{"formula": "shorted capacitor with a tetragonal BaTiO3 (001) ferroelectric layer (P4mm) on SrRuO3(001) with SrO termination and under Al(001)", "case": "17-cation-plane film with TiO2 terminations, cubic-perovskite SrRuO3 and fcc Al matched to the film in-plane lattice, sharp interfaces, single domain, P pointing toward the bottom interface after spontaneously switching from the opposite state", "xc": "HSE06 band edges on the r2SCAN+rVV10 line-up", "remark": "this method missed its lab check; an electrode reconstructed; carriers spilled into the film in r2SCAN+rVV10, so barriers and fields reflect a pinned band edge, not the interface", "conduction-band offset from the electrode Fermi level (P away from the interface) [eV]": 0.07, "E_C − E_F at the interface that the polarisation points towards [eV]": 0.50, "hole SBH at the interface on the tail side of the polarization vector [eV]": 3.27, "hole SBH at the interface on the head side of the polarization vector [eV]": 2.84}
{"formula": "shorted capacitor of tetragonal (P4mm) PbZr0.5Ti0.5O3 (001) between Ru(0001) electrodes", "case": "11 cation planes thick, ending in (Zr,Ti)O2, ordered alloy, hcp Ru strained to fit the film, abrupt single-domain model", "xc": "PBEsol with a finer k-mesh on r2SCAN+rVV10 geometries", "remark": "the same calculation in HSE06 missed its lab check", "conduction-band offset from the electrode Fermi level (P away from the interface) [eV]": 0.73, "E_C − E_F at the interface that the polarisation points towards [eV]": 0.48, "hole SBH at the interface on the tail side of the polarization vector [eV]": 1.67, "hole SBH at the interface on the head side of the polarization vector [eV]": 1.92}